{"compound": "Ca2Ni2Rh3B4", "space_group": "Fmmm", "method": "r²SCAN", "ħω_p [eV]": 2.64, "rms electron group velocity at EF [×10⁵ m/s]": 3.23, "interconnect figure of merit ρλ [×10⁻¹⁶ Ω m²]": 24.3, "ωp,min [eV]": 2.07, "ħω_p (max) [eV]": 2.96, "ρλ product along the best axis [×10⁻¹⁶ Ω m²]": 19.8}
{"compound": "Ba2Au6GaGe", "space_group": "Immm", "method": "r²SCAN", "mean net atomic charge of Ba from Bader analysis [e]": 1.43, "mean net atomic charge of Au from Bader analysis [e]": -0.66, "mean net atomic charge of Ga from Bader analysis [e]": 0.63, "mean net atomic charge of Ge from Bader analysis [e]": 0.45}
{"compound": "Ba2MnAlS5", "space_group": "Cmc21", "method": "r2SCAN+rVV10", "calculated smallest direct gap [eV]": 0.15}
{"compound": "KTlMgBr4", "space_group": "P21/m", "method": "r2SCAN+rVV10", "shortest Mg–Br bond length [Å]": 2.47, "shortest K–Br bond length [Å]": 3.27, "shortest Tl–Br bond length [Å]": 3.31}